{"formula": "delta-AuSn", "sg": "P63/mmc", "xc": "r2SCAN meta-GGA", "superconducting Tc for a Coulomb pseudopotential of 0.10 [K]": 1.2, "superconducting Tc for a Coulomb pseudopotential of 0.16 [K]": 0.42}
{"formula": "TiGe", "sg": "Pnma, orthorhombic", "xc": "r2SCAN meta-GGA", "superconducting Tc for a Coulomb pseudopotential of 0.10 [K]": 0.00, "superconducting Tc for a Coulomb pseudopotential of 0.16 [K]": 0.00}
{"formula": "In2Cu", "sg": "Fm-3m, cubic", "xc": "r2SCAN meta-GGA", "superconducting Tc for a Coulomb pseudopotential of 0.10 [K]": 0.11, "superconducting Tc for a Coulomb pseudopotential of 0.16 [K]": 0.00}
{"formula": "Ru12Sc2P7", "sg": "P-6, hexagonal", "xc": "r2SCAN meta-GGA", "superconducting Tc for a Coulomb pseudopotential of 0.10 [K]": 2.0, "superconducting Tc for a Coulomb pseudopotential of 0.16 [K]": 0.45}
{"formula": "Ti4C3N", "sg": "Pm-3m, cubic", "xc": "r2SCAN meta-GGA", "superconducting Tc for a Coulomb pseudopotential of 0.10 [K]": 0.98, "superconducting Tc for a Coulomb pseudopotential of 0.16 [K]": 0.00}
{"formula": "Rh3ScB", "sg": "Pm-3m, cubic", "xc": "r2SCAN meta-GGA", "superconducting Tc for a Coulomb pseudopotential of 0.10 [K]": 0.17, "superconducting Tc for a Coulomb pseudopotential of 0.16 [K]": 0.00}
{"formula": "InAgY2", "sg": "Fm-3m, cubic", "xc": "r2SCAN meta-GGA", "superconducting Tc for a Coulomb pseudopotential of 0.10 [K]": 0.21, "superconducting Tc for a Coulomb pseudopotential of 0.16 [K]": 0.00}
{"formula": "GaNb3C", "sg": "Cmcm, orthorhombic", "xc": "r2SCAN meta-GGA", "superconducting Tc for a Coulomb pseudopotential of 0.10 [K]": 2.9, "superconducting Tc for a Coulomb pseudopotential of 0.16 [K]": 0.95}
{"formula": "AlScGe", "sg": "Cmcm, orthorhombic", "xc": "r2SCAN meta-GGA", "superconducting Tc for a Coulomb pseudopotential of 0.10 [K]": 0.28, "superconducting Tc for a Coulomb pseudopotential of 0.16 [K]": 0.00}
{"formula": "InIrRuY2", "sg": "Imm2, orthorhombic", "xc": "r2SCAN meta-GGA", "superconducting Tc for a Coulomb pseudopotential of 0.10 [K]": 1.0, "superconducting Tc for a Coulomb pseudopotential of 0.16 [K]": 0.23}
{"formula": "Cu4PtZr", "sg": "F-43m, cubic", "xc": "r2SCAN meta-GGA", "superconducting Tc for a Coulomb pseudopotential of 0.10 [K]": 0.00, "superconducting Tc for a Coulomb pseudopotential of 0.16 [K]": 0.00}
{"formula": "Y3AlC3", "sg": "Pmma", "xc": "r2SCAN meta-GGA", "superconducting Tc for a Coulomb pseudopotential of 0.10 [K]": 0.41, "superconducting Tc for a Coulomb pseudopotential of 0.16 [K]": 0.00}